O vacancy with 2 added H atoms near the amorphous Al<sub>2</sub>O<sub>3</sub>/amorphous InGaZn<sub>4</sub>O<sub>7</sub> interface, at a depth of 0.1 Å in amorphous Al<sub>2</sub>O<sub>3</sub> from interface 1 by r2SCAN meta-GGA (remark: one site in one model; shallow levels aren't counted; the passivant doesn't stay bonded at the defect) => stable charge with the Fermi level at the VBM of amorphous InGaZn4O7 4 e, stable charge with the Fermi level at the CBM of amorphous InGaZn4O7 2 e
an O vacancy with 2 N in place of 2 O beside it near the interface of amorphous HfO2 on amorphous InGaZn4O7, 0.2 Å into the amorphous HfO2 from interface 1 by HSE06 hybrid DFT (remark: one site in one model; shallow levels aren't counted; the defect moves or rebonds away from this site) => stable charge with the Fermi level at the VBM of amorphous InGaZn4O7 4 e, stable charge with the Fermi level at the CBM of amorphous InGaZn4O7 1 e